We ran DFT-r2SCAN on intermetallic BaCa2LaRu [P4/mmm] and found that its electrons outside the atoms per formula unit is 0.13.
We ran DFT-r2SCAN on the nickel palladium antimonide Ni9PdSb2 [P4/mmm] and found that its nearest neighbours (Ni–Ni) is 2.55 Å, its nearest neighbours (Ni–Pd) is 2.55 Å and its nearest neighbours (Ni–Sb) is 2.58 Å.
We ran DFT-r2SCAN on the copper nickel selenide CuNi2Se4 [Fd-3m] and found that its site moments (Cu) is -0.03 μB and its site moments (Ni) is 0.59 μB.
We ran r2SCAN+rVV10 on POCl3 [Pnma] and found that its elastic constant (C44) is 9.0 GPa, its elastic constant (C55) is 9.1 GPa and its elastic constant (C66) is 7.3 GPa.
When the 193Ir nuclear gamma resonance (NGR) spectrum of intermetallic Mg2IrPt9 [P4/mmm] is calculated with DFT-r2SCAN, the isomer shift against Ir metal (Ir) is -0.81 mm/s.
We ran r2SCAN+rVV10 on C4H9NO3 [P212121] and found that its electron mass (along b) is 12 m_e, its electron mass (along c) is 20 m_e and its electron mass (along a) is 20 m_e.
We ran DFT-r2SCAN on Hf2ZrFeCu2Al3 [Amm2] and found that its electrons per atom (filled shells, Hf 5d) is 3.1, its band centre from the Fermi level (filled shells, Hf 5d) is -2.04 eV, its electrons per atom (filled shells, Zr 4d) is 3.1, its band centre from the Fermi level (filled shells, Zr 4d) is -1.88 eV, its electrons per atom (filled shells, Fe 3d) is 6.9 and its band centre from the Fermi level (filled shells, Fe 3d) is -1.77 eV.
We ran r2SCAN+rVV10 on intermetallic LaBi3 [I4/mmm] and found that its band centre from the Fermi level (filled shells, Bi 6p) is -2.53 eV.